DFT results

Within r2SCAN+U, ZnNiTiO(PO4)2 (space group Pnma) is found to have an electron density of states mass of 12 m_e, an effective density of conduction states at 300 K of 9.8e+20 per cm³, a distance to the next conduction band of its spin of 0.00 eV, a distance to the conduction bottom of the other spin of 0.01 eV, a hole mass of 4.1 m_e and a hole density of states mass of 5.0 m_e.
Within r2SCAN, Tutton salt Rb₂Zn(SeO₄)₂·6H₂O is found to have an electron density of states mass of 0.58 m_e, an effective density of conduction states at 300 K of 1.1e+19 per cm³, a distance to the next conduction band of 0.60 eV, a hole mass of 7.5 m_e, a hole density of states mass of 6.3 m_e and an effective density of valence states at 300 K of 3.9e+20 per cm³.
Within r2SCAN+U, V₆O₇F₅ (space group P1) is found to have an electron density of states mass of 2.0 m_e, an effective density of conduction states at 300 K of 7.1e+19 per cm³, a distance to the next conduction band of its spin of 0.22 eV, a distance to the conduction bottom of the other spin of 1.61 eV, a hole mass of 4.6 m_e and a hole density of states mass of 4.1 m_e.
Rb₄Y₃UTe₈ (space group R3̄m) was studied in r2SCAN+rVV10, where its electron density of states mass equals 0.82 m_e, its effective density of conduction states at 300 K equals 1.9e+19 per cm³, its distance to the next conduction band of its spin equals 0.00 eV, its distance to the conduction bottom of the other spin equals 0.10 eV, its hole mass equals 8.9 m_e and its hole density of states mass equals 4.0 m_e.
vanadium sesquioxide (V₂O₃) (space group P1) was studied in r2SCAN+U, where its electron density of states mass equals 11 m_e, its effective density of conduction states at 300 K equals 8.5e+20 per cm³, its distance to the next conduction band of its spin equals 0.02 eV, its hole mass equals 17 m_e, its hole density of states mass equals 13 m_e and its effective density of valence states at 300 K equals 1.2e+21 per cm³.
C₁₆H₁₉BrO₃ (space group P1̄) was studied in r2SCAN+rVV10, where its electron density of states mass equals 12 m_e, its effective density of conduction states at 300 K equals 1e+21 per cm³, its distance to the next conduction band equals 0.12 eV, its hole mass equals 11 m_e, its hole density of states mass equals 11 m_e and its effective density of valence states at 300 K equals 9.8e+20 per cm³.
A-site-ordered perovskite SrCu₃Sn₄O₁₂ was studied in r2SCAN, where its electron density of states mass equals 3.2 m_e, its effective density of conduction states at 300 K equals 1.4e+20 per cm³, its distance to the next conduction band of its spin equals 0.00 eV, its distance to the conduction bottom of the other spin equals 0.05 eV, its hole mass equals 6.1 m_e and its hole density of states mass equals 7.6 m_e.
Rb3La3PaSe8 (space group R-3m) was studied in r2SCAN+rVV10, where its electron density of states mass equals 1.4 m_e, its effective density of conduction states at 300 K equals 4e+19 per cm³, its distance to the next conduction band of its spin equals 0.06 eV, its hole density of states mass equals 16 m_e, its effective density of valence states at 300 K equals 1.6e+21 per cm³ and its distance to the next valence band of its spin equals 1.85 eV.